## (100)-oriented PrRu₂P₂ surface (space group I4/mmm), slab thickness = 8.1 Å
DFT-PBEsol results
electron spin polarization in an energy window around E<sub>F</sub>: 67.87 %
largest atomic spin magnetic moment: 2.047 μB

## CaZrMn4Si4 (space group P4/mmm), Al substituting for Si (site 2 of 2), 1 in 16
hybrid DFT (HSE06) results
remark: doubtful: the average over energy may be far from the value at the Fermi level itself, and can even change the other way
electron spin polarization in an energy window around E<sub>F</sub>: -24.39 %